- CoSBr, sheet: DFT-LDA mean nearest-neighbour distance 2.244 Å, thickness excluding van der Waals radii 5.331 Å, cell length a 3.325 Å, b-axis lattice constant 4.292 Å, average nearest-neighbor distance at the 6-coordinate Co site 2.255 Å